Calculated properties

crystal, space group, system, functional, result
Fe7Ni, C2/m, -2% biaxial strain in the (001) plane, LDA, cell length a 8.929 angstrom; b-axis lattice constant 7.642 angstrom; c-axis lattice parameter 2.403 angstrom; ρ_calc 9.227 g/cm^3; average nearest-neighbor distance ⟨dNN⟩ 2.335 angstrom; shortest Ni–neighbor distance in the first coordination shell 2.361 angstrom
Ga5P3AsSb, "Cm, monoclinic", -, r2SCAN, cell length a 6.895 angstrom; b-axis lattice constant 3.981 angstrom; c-axis lattice parameter 16.45 angstrom; ρ_calc 4.739 g/cm^3; average nearest-neighbor distance ⟨dNN⟩ 2.401 angstrom; angle between the a and c axes of the conventional cell 98.02 deg